Simulation summary

monoclinic Na₃VCl₆ in P2₁/c, No. 14 was studied in a test of r2SCAN+rVV10's magnetic order (no splitting calculated), where its mean altermagnetic spin-splitting energy calculated with the HSE06 hybrid functional equals 0.000 eV.